Relaxed structures from a DFT study of As substituting for Si at the coincidence interface of B20 CoSi(001) with N-terminated TiN(111)

They can include metastable forms and reference structures, such as a clean host or a free molecule. Learned potentials proposed many of the starting structures, and made any amorphous part.

A periodic cell (AsCo72N60Si71Ti45), relaxed in r2SCAN with the first 54 atoms held:
249
Lattice="8.7644 0 0 -4.3822 13.1466 0 0.7467 -0.1852 22.2947" pbc="T T T"
Ti 0.09 1.75 17.892
Ti 5.977 6.956 17.897
Ti 0.124 12.297 17.925
Ti 6.015 1.684 18.019
Ti 1.597 4.384 18.033
Ti 4.493 4.379 17.973
Ti 3.064 6.923 18.027
Ti 3.074 1.722 18.06
Ti 7.395 4.309 18.058
Ti 0.034 7.047 18.051
Ti 1.582 9.596 18.06
Ti 4.477 9.56 18.067
Ti -1.312 9.662 18.142
Ti -2.784 12.291 18.069
Ti 3.059 12.15 18.187
N 5.948 5.239 18.941
N 3.077 0.031 19.008
N 5.958 -0.015 18.958
N 1.532 2.603 18.969
N 4.574 2.638 19.04
N 7.462 2.602 19.043
N 3.011 5.203 19.038
N 0.084 5.272 19.012
N 8.906 0.105 19.114
N 4.559 7.703 19.064
N -1.406 7.953 19.092
N 0.186 10.664 19.104
N 1.567 7.877 19.211
N 3.033 10.432 19.178
N -2.846 10.471 19.238
Co 2.188 0.262 20.638
Si 5.327 7.133 20.629
Co -2.133 9.058 20.647
Co 2.132 9.245 20.639
Co 6.234 0.248 20.744
Si 5.294 2.733 20.652
Si 1.304 2.799 20.677
Si 0.887 11.247 20.675
Si -0.209 4.94 20.756
Co 2.172 4.979 20.778
Co 6.237 5.01 20.767
Si 1.281 7.085 20.806
Si -3.098 11.272 20.809
Si 8.546 0.301 20.894
Co 7.627 2.656 21.034
Co 3.392 11.308 21.538
Si 4.17 0.264 21.617
Si -0.113 9.065 21.648
Si 4.188 4.735 21.657
Co -0.956 6.961 21.7
Si 4.215 9.076 21.666
Co 3.294 2.582 21.787
Co 3.347 6.999 21.851
Co -1.056 11.274 21.852
Co 0.274 1.768 0.301
Co 4.821 1.874 0.509
Si 5.755 4.079 0.538
Si 1.226 4.103 0.638
Co 0.41 6.203 0.631
Co 4.811 10.548 0.626
Co 0.451 10.612 0.636
Si 1.314 12.822 0.611
Si -3.144 12.872 0.635
Co 4.82 6.247 0.673
Si 5.69 8.434 0.672
Si 1.281 8.495 0.717
Si 7.014 1.871 1.284
Si 2.671 1.846 1.484
Co -0.851 3.957 1.54
Co 3.581 3.998 1.543
Si -1.696 6.204 1.455
Si 2.658 10.675 1.468
Co 3.534 12.784 1.526
Si 2.681 6.239 1.553
Co -0.828 8.384 1.574
Co 3.56 8.416 1.595
Si -1.692 10.618 1.572
Co -0.831 12.785 1.556
Co 1.327 0.551 2.795
Co 5.731 0.558 2.769
Si 0.456 2.657 2.812
Si 4.881 2.667 2.809
Co 1.336 4.903 2.803
Co 5.744 4.899 2.781
Co 1.344 9.333 2.841
Co 5.725 9.312 2.841
Si 0.481 7.059 2.87
Si 4.88 7.059 2.866
Si 0.484 11.472 2.874
Si 4.852 11.461 2.862
Si 7.851 0.503 3.646
Si 3.488 0.489 3.679
Co 2.605 2.706 3.694
Co 6.996 2.707 3.698
Si -0.892 4.86 3.656
Si 3.498 4.858 3.658
Co -1.755 7.11 3.723
Co 2.616 7.118 3.728
Si -0.888 9.259 3.709
Si 3.479 9.283 3.7
Co 2.62 11.513 3.727
Co -1.763 11.501 3.754
Co 0.425 1.802 4.977
Co 4.819 1.798 4.98
Si 1.293 4.045 5.009
Si 5.686 4.03 5.007
Co 0.433 6.198 4.995
Co 4.819 6.189 4.976
Si 5.695 8.451 5.047
Co 0.42 10.604 5.018
Co 4.8 10.598 5.023
Si 1.298 8.453 5.059
Si -3.095 12.813 5.05
Si 1.289 12.81 5.069
Si 2.677 1.832 5.846
Co 3.543 3.965 5.848
Si 2.676 6.246 5.831
Si -1.691 6.252 5.845
Si 7.046 1.847 5.857
Co -0.846 3.998 5.883
Co -0.831 8.407 5.938
Co 3.537 8.418 5.899
Si -1.689 10.64 5.917
Si 2.649 10.656 5.895
Co 3.518 12.757 5.929
Co -0.838 12.751 5.951
Co 1.364 4.918 7.146
Co 5.761 4.889 7.12
Si 4.887 7.077 7.149
Co 1.365 0.52 7.172
Co 5.73 0.523 7.193
Si 4.86 2.63 7.247
Si 0.5 2.685 7.152
Co 5.776 9.311 7.175
Co 1.341 9.357 7.165
Si 4.861 11.459 7.242
Si 0.501 7.109 7.257
Si 0.444 11.44 7.436
Si 3.501 4.809 7.932
Co 2.625 7.12 8.013
Si 7.81 0.433 8.094
Si 3.51 0.485 8.115
Co 2.657 2.706 8.088
Co 7.008 2.761 8.101
Si -0.877 4.879 8.052
Co -1.747 7.063 8.054
Si 3.415 9.223 8.067
Si -0.81 9.234 8.19
Co -1.75 11.434 8.216
Co 2.465 11.537 8.43
Co 4.798 6.116 9.148
Co 0.393 1.842 9.173
Co 4.739 10.533 9.24
Si 1.304 4.017 9.348
Co 0.5 6.181 9.318
Si 5.655 4.036 9.36
Si 5.641 8.394 9.361
Si -3.146 12.854 9.413
Co 4.843 1.813 9.471
Co 0.3 10.489 10.013
Si 1.23 12.828 10.145
Si 7.117 1.854 10.221
As 2.723 6.067 10.17
Co 3.613 8.171 10.228
Co -1.089 8.12 10.262
Si 1.203 8.253 10.319
Co -1.084 12.877 10.283
Si 2.339 1.876 10.36
Co 3.588 3.863 10.431
Co -0.686 4.074 10.372
Si 6.765 5.992 10.394
Si 2.755 10.338 10.359
Si -2.028 10.403 10.378
Co 3.637 12.864 10.392
N 7.376 2.653 11.796
N 1.637 2.465 11.93
N 4.488 2.692 11.869
N 0.065 5.173 11.949
N 3.049 5.225 11.922
N 1.599 13.023 11.925
N 8.914 -0.051 12.022
N 6.017 5.43 11.966
N 1.52 7.864 12.042
N 4.457 7.919 11.994
N -2.744 10.492 11.991
N 0.159 10.53 12.001
N 3.034 -0.003 12.073
N -1.353 7.887 12.095
N 2.984 10.52 12.068
Ti 4.516 0.968 12.866
Ti 0.151 3.481 12.877
Ti 7.441 0.842 12.953
Ti 3.041 3.497 13.011
Ti 5.936 3.557 12.979
Ti 1.521 6.09 13.028
Ti 4.522 6.188 13.01
Ti 3.051 8.734 13.003
Ti 5.944 8.745 13.048
Ti 0.082 8.826 12.991
Ti -1.295 11.439 12.998
Ti 4.523 11.408 12.991
Ti 1.575 0.827 13.103
Ti -1.312 6.171 13.118
Ti 1.554 11.382 13.145
N 5.959 1.758 14.217
N 0.1 1.728 14.279
N 3.07 1.743 14.285
N 1.561 4.337 14.261
N 4.497 4.399 14.251
N 7.43 4.353 14.262
N 0.132 6.996 14.343
N 3.012 7.002 14.301
N 5.954 7.029 14.323
N 4.491 9.636 14.329
N -2.807 12.228 14.332
N 0.12 12.26 14.338
N 3.055 12.258 14.307
N -1.34 9.645 14.35
N 1.565 9.622 14.367
Ti 7.419 2.643 15.439
Ti 3.051 -0.002 15.508
Ti 5.981 0.034 15.482
Ti 1.576 2.611 15.49
Ti 4.514 2.622 15.472
Ti 0.112 5.209 15.54
Ti 3.042 5.247 15.48
Ti 5.948 5.265 15.484
Ti -1.332 7.902 15.54
Ti 1.569 7.883 15.545
Ti 4.471 7.876 15.539
Ti 8.865 -0.057 15.56
Ti -2.801 10.499 15.568
Ti 0.106 10.497 15.569
Ti 3.053 10.497 15.584
N 1.593 0.859 16.732
N 4.507 0.905 16.71
N 7.423 0.866 16.693
N 0.107 3.498 16.69
N 3.032 3.49 16.704
N 5.972 3.491 16.678
N -1.323 6.126 16.712
N 1.56 6.125 16.74
N 4.479 6.103 16.712
N 1.609 11.388 16.748
N 3.031 8.729 16.801
N 0.107 8.782 16.799
N 5.963 8.774 16.764
N -1.359 11.389 16.767
N 4.498 11.366 16.817

A periodic cell (AsCo72N60Si71Ti45), relaxed in r2SCAN with the first 54 atoms held:
249
Lattice="8.7644 0 0 -4.3822 13.1466 0 0.7467 -0.1852 22.2947" pbc="T T T"
Ti 0.09 1.75 17.892
Ti 5.977 6.956 17.897
Ti 0.124 12.297 17.925
Ti 6.015 1.684 18.019
Ti 1.597 4.384 18.033
Ti 4.493 4.379 17.973
Ti 3.064 6.923 18.027
Ti 3.074 1.722 18.06
Ti 7.395 4.309 18.058
Ti 0.034 7.047 18.051
Ti 1.582 9.596 18.06
Ti 4.477 9.56 18.067
Ti -1.312 9.662 18.142
Ti -2.784 12.291 18.069
Ti 3.059 12.15 18.187
N 5.948 5.239 18.941
N 3.077 0.031 19.008
N 5.958 -0.015 18.958
N 1.532 2.603 18.969
N 4.574 2.638 19.04
N 7.462 2.602 19.043
N 3.011 5.203 19.038
N 0.084 5.272 19.012
N 8.906 0.105 19.114
N 4.559 7.703 19.064
N -1.406 7.953 19.092
N 0.186 10.664 19.104
N 1.567 7.877 19.211
N 3.033 10.432 19.178
N -2.846 10.471 19.238
Co 2.188 0.262 20.638
Si 5.327 7.133 20.629
Co -2.133 9.058 20.647
Co 2.132 9.245 20.639
Co 6.234 0.248 20.744
Si 5.294 2.733 20.652
Si 1.304 2.799 20.677
Si 0.887 11.247 20.675
Si -0.209 4.94 20.756
Co 2.172 4.979 20.778
Co 6.237 5.01 20.767
Si 1.281 7.085 20.806
Si -3.098 11.272 20.809
Si 8.546 0.301 20.894
Co 7.627 2.656 21.034
Co 3.392 11.308 21.538
Si 4.17 0.264 21.617
Si -0.113 9.065 21.648
Si 4.188 4.735 21.657
Co -0.956 6.961 21.7
Si 4.215 9.076 21.666
Co 3.294 2.582 21.787
Co 3.347 6.999 21.851
Co -1.056 11.274 21.852
Co 0.274 1.768 0.302
Co 4.821 1.874 0.511
Si 5.755 4.079 0.54
Si 1.226 4.102 0.641
Co 0.41 6.203 0.634
Co 4.811 10.547 0.627
Co 0.451 10.611 0.637
Si 1.315 12.822 0.612
Si -3.144 12.872 0.637
Co 4.819 6.246 0.676
Si 5.69 8.433 0.675
Si 1.281 8.493 0.719
Si 7.014 1.871 1.287
Si 2.671 1.847 1.486
Co -0.851 3.958 1.545
Co 3.58 3.999 1.547
Si -1.696 6.204 1.458
Si 2.659 10.674 1.47
Co 3.534 12.783 1.529
Si 2.681 6.239 1.557
Co -0.829 8.382 1.577
Co 3.56 8.414 1.599
Si -1.693 10.616 1.574
Co -0.831 12.785 1.558
Co 1.327 0.552 2.797
Co 5.731 0.558 2.771
Si 0.457 2.659 2.817
Si 4.881 2.668 2.813
Co 1.338 4.903 2.808
Co 5.743 4.899 2.787
Co 1.346 9.332 2.845
Co 5.725 9.31 2.848
Si 0.481 7.058 2.876
Si 4.88 7.057 2.873
Si 0.484 11.471 2.876
Si 4.853 11.458 2.866
Si 7.851 0.504 3.648
Si 3.487 0.49 3.681
Co 2.606 2.71 3.7
Co 6.994 2.709 3.703
Si -0.892 4.861 3.662
Si 3.497 4.857 3.668
Co -1.756 7.109 3.73
Co 2.617 7.116 3.736
Si -0.889 9.256 3.714
Si 3.481 9.278 3.708
Co 2.621 11.512 3.729
Co -1.764 11.5 3.758
Co 0.425 1.803 4.98
Co 4.816 1.801 4.983
Si 1.296 4.048 5.018
Si 5.682 4.03 5.018
Co 0.433 6.198 5.002
Co 4.816 6.185 4.985
Co 0.422 10.604 5.018
Co 4.803 10.593 5.031
Si 1.297 8.448 5.061
Si 5.697 8.445 5.064
Si -3.095 12.814 5.051
Si 1.289 12.813 5.068
Si 2.677 1.839 5.851
Si 7.046 1.849 5.86
Co -0.846 3.997 5.887
Co 3.541 3.974 5.877
Si 2.677 6.248 5.853
Si -1.69 6.251 5.856
Co -0.829 8.406 5.944
Co 3.537 8.409 5.917
Si -1.689 10.633 5.918
Si 2.651 10.654 5.892
Co -0.839 12.755 5.948
Co 3.519 12.756 5.931
Co 5.758 4.889 7.133
Co 1.363 0.521 7.173
Co 5.73 0.527 7.193
Si 0.502 2.69 7.159
Co 1.369 4.923 7.154
Si 4.872 7.052 7.16
Co 5.781 9.307 7.198
Co 1.342 9.355 7.16
Si 4.862 11.459 7.241
Si 4.856 2.634 7.254
Si 0.502 7.103 7.277
Si 0.453 11.446 7.418
Si 3.481 4.815 8.008
Si 7.811 0.435 8.096
Si 3.512 0.487 8.115
Co 2.651 2.7 8.087
Co 7.006 2.756 8.105
Si -0.873 4.873 8.055
Co -1.743 7.062 8.056
Co 2.621 7.099 8.079
Si 3.385 9.229 8.074
Si -0.767 9.243 8.193
Co -1.741 11.442 8.191
Co 2.46 11.538 8.436
Co 0.395 1.848 9.175
Co 4.805 6.111 9.181
Co 4.736 10.561 9.243
Co 0.509 6.154 9.331
Si 5.66 4.034 9.363
Si 1.349 4.053 9.381
Si -3.147 12.867 9.411
Co 4.838 1.81 9.484
As 5.671 8.425 9.464
Co 0.311 10.491 10.01
Si 7.115 1.846 10.221
Si 2.733 6.039 10.223
Co 3.596 8.158 10.226
Si 1.227 12.827 10.151
Co -1.016 8.061 10.264
Si 1.263 8.169 10.316
Co -1.088 12.866 10.282
Si 2.339 1.878 10.354
Co 3.581 3.873 10.398
Co -0.666 4.033 10.377
Si 6.825 5.931 10.407
Si 2.734 10.328 10.361
Si -1.992 10.624 10.395
Co 3.636 12.863 10.395
N 7.377 2.646 11.796
N 3.024 5.25 11.822
N 1.638 2.465 11.928
N 4.491 2.697 11.86
N 0.047 5.168 11.945
N 1.6 13.023 11.928
N 8.917 -0.05 12.022
N 6.02 5.424 11.966
N 4.453 7.926 12.003
N -2.74 10.494 11.985
N 0.159 10.529 11.999
N 3.039 0 12.084
N 1.528 7.847 12.06
N -1.356 7.892 12.091
N 2.984 10.52 12.067
Ti 4.515 0.976 12.861
Ti 0.148 3.476 12.884
Ti 7.441 0.844 12.954
Ti 3.039 3.511 12.981
Ti 5.935 3.559 12.979
Ti 1.511 6.088 13.014
Ti 4.521 6.205 12.977
Ti 3.05 8.74 13.011
Ti 0.082 8.825 12.97
Ti -1.293 11.444 13.017
Ti 4.522 11.411 12.988
Ti 1.577 0.83 13.104
Ti -1.315 6.171 13.126
Ti 5.951 8.751 13.056
Ti 1.553 11.382 13.146
N 5.96 1.759 14.217
N 4.492 4.406 14.233
N 0.102 1.73 14.279
N 3.072 1.75 14.277
N 1.565 4.339 14.25
N 7.43 4.352 14.263
N 0.132 6.993 14.342
N 3.012 6.997 14.294
N 5.947 7.026 14.316
N -1.337 9.643 14.347
N 4.491 9.639 14.33
N -2.807 12.229 14.332
N 0.123 12.261 14.341
N 3.056 12.258 14.307
N 1.565 9.621 14.366
Ti 7.42 2.644 15.44
Ti 3.052 -0.001 15.508
Ti 5.981 0.034 15.482
Ti 1.58 2.616 15.485
Ti 4.513 2.621 15.469
Ti 0.113 5.207 15.539
Ti 3.045 5.246 15.469
Ti 5.947 5.265 15.481
Ti -1.331 7.902 15.537
Ti 1.569 7.88 15.542
Ti 4.471 7.872 15.537
Ti 8.867 -0.058 15.56
Ti -2.803 10.499 15.571
Ti 0.106 10.492 15.569
Ti 3.054 10.497 15.585
N 1.593 0.861 16.731
N 4.507 0.906 16.71
N 7.423 0.866 16.693
N 0.109 3.497 16.689
N 3.033 3.491 16.701
N 5.97 3.492 16.676
N -1.323 6.125 16.71
N 1.561 6.124 16.737
N 4.478 6.101 16.709
N 1.609 11.387 16.748
N 3.031 8.727 16.8
N 0.108 8.78 16.798
N 5.964 8.773 16.763
N -1.358 11.389 16.767
N 4.498 11.366 16.819

A periodic cell (AsCo72N60Si71Ti45), relaxed in r2SCAN with the first 54 atoms held:
249
Lattice="8.7644 0 0 -4.3822 13.1466 0 0.7467 -0.1852 22.2947" pbc="T T T"
Ti 0.09 1.75 17.892
Ti 5.977 6.956 17.897
Ti 0.124 12.297 17.925
Ti 6.015 1.684 18.019
Ti 1.597 4.384 18.033
Ti 4.493 4.379 17.973
Ti 3.064 6.923 18.027
Ti 3.074 1.722 18.06
Ti 7.395 4.309 18.058
Ti 0.034 7.047 18.051
Ti 1.582 9.596 18.06
Ti 4.477 9.56 18.067
Ti -1.312 9.662 18.142
Ti -2.784 12.291 18.069
Ti 3.059 12.15 18.187
N 5.948 5.239 18.941
N 3.077 0.031 19.008
N 5.958 -0.015 18.958
N 1.532 2.603 18.969
N 4.574 2.638 19.04
N 7.462 2.602 19.043
N 3.011 5.203 19.038
N 0.084 5.272 19.012
N 8.906 0.105 19.114
N 4.559 7.703 19.064
N -1.406 7.953 19.092
N 0.186 10.664 19.104
N 1.567 7.877 19.211
N 3.033 10.432 19.178
N -2.846 10.471 19.238
Co 2.188 0.262 20.638
Si 5.327 7.133 20.629
Co -2.133 9.058 20.647
Co 2.132 9.245 20.639
Co 6.234 0.248 20.744
Si 5.294 2.733 20.652
Si 1.304 2.799 20.677
Si 0.887 11.247 20.675
Si -0.209 4.94 20.756
Co 2.172 4.979 20.778
Co 6.237 5.01 20.767
Si 1.281 7.085 20.806
Si -3.098 11.272 20.809
Si 8.546 0.301 20.894
Co 7.627 2.656 21.034
Co 3.392 11.308 21.538
Si 4.17 0.264 21.617
Si -0.113 9.065 21.648
Si 4.188 4.735 21.657
Co -0.956 6.961 21.7
Si 4.215 9.076 21.666
Co 3.294 2.582 21.787
Co 3.347 6.999 21.851
Co -1.056 11.274 21.852
Co 0.273 1.769 0.301
Co 4.821 1.875 0.51
Si 5.753 4.08 0.54
Si 1.225 4.103 0.639
Co 0.409 6.203 0.633
Co 4.81 10.547 0.626
Co 0.451 10.611 0.636
Si 1.314 12.823 0.61
Si -3.145 12.873 0.634
Co 4.819 6.246 0.676
Si 5.689 8.432 0.673
Si 1.28 8.493 0.717
Si 7.013 1.873 1.284
Si 2.67 1.849 1.485
Co -0.852 3.959 1.542
Co 3.579 4.001 1.547
Si -1.698 6.204 1.457
Si 2.657 10.674 1.467
Co 3.531 12.785 1.524
Si 2.68 6.239 1.556
Co -0.83 8.382 1.575
Co 3.558 8.414 1.597
Si -1.694 10.615 1.569
Co -0.832 12.788 1.555
Co 1.323 0.556 2.791
Co 5.729 0.562 2.768
Si 0.454 2.661 2.815
Si 4.88 2.671 2.812
Co 1.337 4.903 2.808
Co 5.74 4.9 2.788
Co 1.343 9.332 2.843
Co 5.722 9.309 2.844
Si 0.479 7.056 2.872
Si 4.877 7.056 2.872
Si 0.483 11.473 2.869
Si 4.848 11.461 2.855
Si 7.849 0.507 3.643
Si 3.485 0.498 3.675
Co 2.605 2.712 3.698
Co 6.992 2.711 3.702
Si -0.895 4.859 3.66
Si 3.496 4.858 3.67
Co -1.758 7.107 3.727
Co 2.615 7.113 3.737
Si -0.891 9.258 3.706
Si 3.477 9.276 3.703
Co -1.769 11.509 3.738
Co 2.617 11.514 3.725
Co 0.421 1.806 4.98
Co 4.815 1.806 4.983
Si 1.294 4.043 5.017
Si 5.68 4.032 5.02
Co 0.433 6.191 4.998
Co 4.814 6.19 4.99
Co 0.416 10.61 5.014
Co 4.795 10.599 5.016
Si -3.101 12.821 5.042
Si 1.294 8.448 5.054
Si 5.686 8.442 5.053
Si 1.289 12.822 5.061
Si 2.675 1.842 5.852
Si 7.045 1.854 5.86
Co -0.85 3.999 5.89
Co 3.54 3.973 5.88
Si -1.697 6.247 5.854
Si 2.679 6.243 5.855
Co -0.833 8.398 5.925
Co 3.531 8.406 5.917
Si -1.717 10.655 5.869
Si 2.652 10.653 5.886
Co -0.847 12.768 5.935
Co 3.516 12.758 5.927
Co 5.752 4.891 7.138
Co 1.362 0.52 7.169
Co 5.736 0.536 7.192
Si 0.497 2.686 7.162
Co 1.372 4.907 7.154
Si 0.516 7.055 7.24
Si 4.873 7.069 7.179
Co 5.774 9.307 7.177
Co 1.353 9.352 7.151
Si 4.858 11.457 7.233
Si 4.852 2.636 7.263
Si 0.481 11.493 7.36
Si 3.48 4.81 8.014
Si 7.814 0.431 8.098
Si 3.512 0.48 8.123
Co 2.648 2.693 8.096
Co 7.003 2.757 8.113
Si -0.878 4.869 8.063
Co -1.755 7.048 8.066
Co 2.611 7.098 8.088
Si 3.405 9.206 8.094
As -0.771 9.245 8.202
Co -1.743 11.449 8.166
Co 2.455 11.533 8.44
Co 0.396 1.843 9.179
Co 4.793 6.122 9.183
Co 4.743 10.54 9.232
Co 0.498 6.165 9.325
Si 5.661 4.042 9.371
Si 1.337 4.052 9.386
Si 5.617 8.386 9.4
Si -3.142 12.848 9.407
Co 4.835 1.805 9.497
Co 0.32 10.497 10.09
Si 7.118 1.845 10.223
Si 2.728 6.029 10.228
Si 1.227 12.815 10.164
Co -1.075 8.135 10.269
Co 3.611 8.142 10.256
Si 1.255 8.163 10.327
Co -1.089 12.84 10.287
Si 2.342 1.861 10.353
Co 3.58 3.869 10.397
Co -0.683 4.066 10.384
Si 6.785 5.997 10.391
Si 2.758 10.323 10.369
Si -2.054 10.472 10.404
Co 3.642 12.858 10.39
N 7.378 2.648 11.795
N 3.025 5.244 11.826
N 1.64 2.462 11.922
N 4.492 2.689 11.856
N 0.054 5.17 11.949
N 1.598 13.024 11.938
N 8.914 -0.054 12.024
N 6.022 5.433 11.96
N 4.467 7.93 11.994
N -2.749 10.495 12.018
N 0.168 10.527 12.023
N 3.037 -0.002 12.078
N 1.538 7.846 12.055
N -1.351 7.883 12.091
N 2.991 10.519 12.077
Ti 4.516 0.973 12.872
Ti 0.151 3.473 12.88
Ti 7.442 0.842 12.955
Ti 3.041 3.506 12.982
Ti 5.935 3.56 12.975
Ti 1.513 6.081 13.018
Ti 4.52 6.203 12.976
Ti 3.056 8.739 13.018
Ti 0.087 8.819 12.986
Ti -1.291 11.443 13.006
Ti 4.523 11.412 13.005
Ti 1.578 0.829 13.103
Ti -1.314 6.165 13.127
Ti 5.951 8.749 13.061
Ti 1.561 11.38 13.156
N 5.96 1.76 14.217
N 1.567 4.336 14.25
N 4.494 4.405 14.231
N 0.102 1.729 14.279
N 3.071 1.749 14.278
N 7.43 4.35 14.261
N 0.134 6.994 14.341
N 3.015 6.995 14.294
N 5.948 7.024 14.318
N 4.493 9.635 14.337
N -2.804 12.23 14.338
N 0.121 12.26 14.345
N 3.058 12.259 14.314
N -1.335 9.641 14.353
N 1.569 9.619 14.371
Ti 7.419 2.645 15.438
Ti 3.052 -0.001 15.51
Ti 5.982 0.034 15.486
Ti 1.581 2.616 15.484
Ti 4.513 2.621 15.469
Ti 0.115 5.207 15.538
Ti 3.047 5.246 15.467
Ti 5.947 5.264 15.482
Ti -1.328 7.898 15.54
Ti 1.572 7.878 15.543
Ti 4.473 7.87 15.54
Ti 8.866 -0.054 15.564
Ti -2.8 10.497 15.573
Ti 0.107 10.492 15.571
Ti 3.056 10.494 15.59
N 1.594 0.861 16.732
N 4.507 0.907 16.71
N 7.423 0.867 16.695
N 0.109 3.497 16.689
N 3.034 3.491 16.701
N 5.971 3.492 16.675
N -1.323 6.124 16.711
N 1.562 6.123 16.737
N 4.478 6.1 16.71
N 3.032 8.726 16.801
N 0.109 8.779 16.799
N 5.966 8.772 16.764
N -1.357 11.389 16.768
N 1.61 11.388 16.751
N 4.499 11.366 16.82
